First-principles data

r²SCAN predicts that the Al1 Ga3 In1 Sb5(010) surface (No. 8) (4.4 Å thin film) has a computed VBM–CBM gap of 1.33 eV. r²SCAN+SOC predicts that the B1 Pt1(11-20) surface (No. 164) (6.1 Å thin film) has a workfunction of 5.02 eV.